Simulation summary

With r2SCAN meta-GGA, we obtain for Y5PdGa2 (Pbam, orthorhombic) a quadrupole coupling size (Ga) of 25.6 MHz and a highest NQR line (Ga) of 12.9 MHz.
With r2SCAN+U+rVV10 shifted to the HSE06 gap, we obtain for Tl3In3VBr8 (R-3m, rhombohedral) a refractive index at 589 nm (across c) of 2.34 and a refractive index at 589 nm (along c) of 2.33.
Calculations on Ba2Pt4ZnAs3 (P-4m2, tetragonal) with r2SCAN meta-GGA yield a colour CIELAB (L*) of 75, a colour CIELAB (a*) of -4, a colour CIELAB (b*) of 12 and a colour CIELAB (C*) of 13.
With r2SCAN meta-GGA, we obtain for Sc2InO (Cmcm) a field gradient Vzz (In) of 8.42 ×10²¹ V/m², a field gradient's asymmetry (In) of 0.78, a quadrupole coupling size (In) of 157 MHz, a highest NQR line (In) of 24.9 MHz, a field gradient Vzz (O) of -2.76 ×10²¹ V/m² and a field gradient's asymmetry (O) of 0.25.